Computed values

Task: estimate the HISS result for In on Hf's site next to a vacancy of O in monoclinic HfO2 (space group P21/c) (on the O site with 3 Hf neighbours at a mean 2.08 Å, net spin 0 μB at charge -1 and 1 μB at charge -2) (remark: such barriers missed their lab check, and real ones can be far lower).
Answer: classical barrier for electron capture at charge state -1 (configuration-coordinate diagram) 0.08 eV and Eb (Marcus), electron capture, q = -1 0.08 eV